crystal	symmetry	method	bulk modulus [GPa]
W2Ru5Cu	#38	HSE06	327